ωB97M-V/SMD//B3LYP-D4 gives the fourth transition state in the aqueous cleavage of the Ta-O bond of TaO(OH)2-OTaO(OH)2 (a cluster model of Ta2O5) by H2O2 (keeping its O-O bond) (3 further explicit waters, etchant at 1 mol/L, a path on which the metal first binds the new group; at this point: Ta-O breaks and H transfer) a Ta-O WBO (bond to leaving group) of 0.06, a q_IAO(central Ta) of 1.98 e and an IAO charge q(O) of the leaving atom of -0.80 e.